Calculated properties

Crystal & Symmetry & System & Method & Pt vacancy formation energy with RPA correction [eV] \\
\hline
Pt₅TlSi & P4/mmm & V_{Pt}⁰ & r2SCAN with the RPA's correction & 0.45 \\
hexagonal PtSn & - & V_{Pt}⁰ & r2SCAN with the RPA's correction & 1.67 \\
Pt₅CdSi & P4/mmm & V_{Pt}⁰ & r2SCAN with the RPA's correction & 0.89 \\
Pt₆ZnSb & Fm3̄m & V_{Pt}⁰ & r2SCAN with the RPA's correction & 0.95 \\
CaPt₃Ga₂ & P6/mmm & V_{Pt}⁰ & r2SCAN with the RPA's correction & 1.91 \\
L12 Pt₃Pb & Pm3̄m & V_{Pt}⁰ & r2SCAN with the RPA's correction & 0.57 \\